tetragonal ordered AgAl$_{0.5}$Ga$_{0.5}$Te$_{2}$ (space group I$\bar{4}$) was studied in PBEsol, where its atomic volume equals 29.9 Å³/atom. monoclinic W$_{2}$MoS$_{3}$Se$_{3}$ (space group Cm) was studied in r²SCAN+D3(BJ), where its a-axis length equals 12.92 Å, its lattice parameter b equals 3.239 Å, its unit-cell edge length c equals 9.842 Å, its ρ equals 7.606 g cm⁻³, its average distance from each atom to its closest neighbor equals 2.440 Å and its ∠(a, c) of the conventional cell equals 122.3 °. Sb4SeTe5 (space group P1) was studied in PBE0, where its calculated widest DOS gap near the Fermi level E$_{F}$ equals 0.779 eV and its calculated occupied-unoccupied gap equals 0.779 eV. the (11$\bar{2}$0) hexagonal Ca$_{4}$Sb$_{2}$Se surface (space group P$\bar{6}$m2) (7.4 Å thick film) was studied in HSE06, where its ionization potential equals 3.92 eV. Within PBEsol, the neutral point defect Li$_{i}$ in trigonal ZrTe$_{2}$ (space group P$\bar{3}$m1) (27 atoms per supercell) is found to have an average DOS within approximately ±0.4 eV of the Fermi level of 0.348 states/eV per atom. the (010) orthorhombic HfSiO$_{4}$ surface (space group Cmmm) (13.0 Å thick film) was studied in PBEsol, where its ionization potential equals 7.25 eV. the (100) monoclinic Sc$_{5}$InN$_{6}$ surface (space group C2/m) (9.5 Å thick film) was studied in PBEsol, where its ionization potential equals 3.55 eV. Within LAK, the (010) orthorhombic ordered Si$_{0.5}$Ge$_{0.5}$O$_{2}$ surface (space group Cmmm) (6.2 Å thick film) (remark: doubtful: it includes the strain energy of another functional's geometry) is found to have a surface energy of 1.02 J/m². Within PBE, the (11-20) surface of Ga2PAs (space group P3m1) (5.9 Å film) is found to have an ionization potential of 5.44 eV. rhombohedral Al$_{2}$CS (space group R3m) (at a (0001) biaxial strain of -2%, indices referred to the ordered structure's axes) was studied in PBEsol+D3, where its calculated widest DOS gap near the Fermi level E$_{F}$ equals 0.683 eV and its calculated occupied-unoccupied gap equals 0.683 eV. Mg5ZnO6 (space group C2/m) was studied in PBE0, where its calculated widest DOS gap near the Fermi level E$_{F}$ equals 6.346 eV and its calculated occupied-unoccupied gap equals 6.346 eV. Within vdW-DF-cx, the (001) Ni surface (5.3 Å thick film) is found to have a total magnetic moment per atom of 0.69 μB per atom. Within PBEsol, a neutral Cl vacancy in monoclinic KO3Cl (space group P21/m) (40-atom cell) is found to have a mean outward displacement of first-shell atoms from the defect site of -0.526 Å and a largest atomic shift in the host crystal of 1.338 Å. A sheet of gamma-GaSe (space group R3m) (1 layer) was studied in HSE06@PBE, where its ionization potential equals 6.23 eV. In the lab, GaSe (phase not stated) shows an ionisation energy of 5.4 eV. Within PBEsol, the (010) yellow-phase CsPbI$_{3}$ surface (9.5 Å thick film) is found to have an E$_{vac}$ − E$_{CBM}$ of 2.97 eV. Within HSE06@PBE, an atomically thin sheet of trigonal H$_{2}$CdO$_{2}$ (space group P$\bar{3}$m1) (3L) is found to have an E$_{vac}$ − E$_{CBM}$ of 2.06 eV. trigonal NaLi$_{2}$Ga$_{3}$S$_{3}$Se$_{3}$ (space group P31m) was studied in PBE, where its formation energy from the elements equals -0.79 eV/atom. CoNi3Si8 (space group Pm-3m) was studied in PBEsol (remark: doubtful), where its average DOS within approximately ±0.4 eV of the Fermi level equals 0.170 states/eV per atom. Within PET-OMat-S+D3(BJ) (machine-learned potential), monoclinic BiSbSe$_{2}$I$_{2}$ (space group P2$_{1}$/m) is found to have a G$_{H}$ of 8.89 GPa, an E$_{VRH}$ of 23.24 GPa and a ν$_{VRH}$ of 0.307. cubic ordered Ba$_{0.5}$Sr$_{0.5}$TiO$_{3}$ (space group Fm$\bar{3}$m) was studied in SevenNet-0 (machine-learned potential), where its atomic volume equals 12.7 Å³/atom. Bi substituting for W (next to 6 Se) in W2Mo2S3Se5 (space group P3m1) (1 in 6) was studied in PBE+D3(BJ), where its substitution energy E$_{sub}$ equals 5.15 eV. Within PBE, rhombohedral GaInO$_{3}$ (space group R$\bar{3}$) is found to have a formation energy from the elements of -1.63 eV/atom. SbOBr3 (space group C2/m) was studied in LDA (remark: doubtful: the average over energy may be far from the value at the Fermi level itself, and can even change the other way), where its average DOS within approximately ±0.4 eV of the Fermi level equals 0.376 states/eV per atom. The point defect Al$_{Sc}$ in orthorhombic LuSc$_{2}$F$_{9}$ (space group Cmmm) (substitution level 1/4) was studied in PBEsol, where its a-axis length equals 5.652 Å, its lattice parameter b equals 17.14 Å, its unit-cell edge length c equals 4.031 Å, its mean dopant-site bond length (CN = 6) equals 1.847 Å and its atomic volume change ΔΩ/Ω$_{0}$ equals -5.741 %.